Compound & Space group & System & Functional & WF [eV] \\
\hline
(20$\bar{1}$) MgN$_{3}$O$_{9}$ surface & Cc, no. 9 & outermost layer O, subsurface O and N & DFT-r2SCAN & 7.88 \\
SmAu2In & Fm-3m & (110) surface, ending in SmAu2In over SmAu2In & DFT-r2SCAN & 3.75 \\
(0001) Al$_{9}$Co$_{2}$Sr surface & P6/mmm, no. 191 & outermost layer 6 Al, subsurface SrCo$_{2}$Al$_{3}$ & DFT-r2SCAN & 4.56 \\
(100) TaSiAs surface & P4/nmm, no. 129 & outermost layer half a plane of TaSiAs, subsurface TaSiAs & DFT-r2SCAN & 4.69 \\
(110) Ir$_{2}$ZnS$_{4}$ surface & Fd$\bar{3}$m, no. 227 & outermost layer S, subsurface Ir & DFT-r2SCAN & 5.58 \\
(01$\bar{1}$2) Zn$_{3}$RuSc$_{2}$ surface & R$\bar{3}$m, no. 166 & outermost layer Sc, subsurface RuZn & DFT-r2SCAN & 3.21 \\
(110) In$_{3}$ZnLa$_{4}$ surface & P4/mmm, no. 123 & outermost layer In3ZnLa4, subsurface In3ZnLa4 & DFT-r2SCAN & 2.91 \\
(100) GaHfCo$_{2}$ surface & Fm$\bar{3}$m, no. 225 & outermost layer HfGa, subsurface 2 Co & DFT-r2SCAN & 3.44 \\